1. an O vacancy near the interface of amorphous SiO2 on β-Ga2O3(010), 3.7 Å into the β-Ga2O3 from interface 1, at a site bonded to 3 Ga: HSE (remark: one site in one model; this method missed its lab check) (+2/0) charge-state transition level above the valence-band edge of β-Ga₂O₃ 3.08 eV, transition level below conduction band of β-Ga2O3 (+2/0) 1.11 eV, E_t − E_v (+2/0), a-SiO₂ 3.55 eV, energy from the +2/0 transition level up to the amorphous SiO₂ CBM 3.92 eV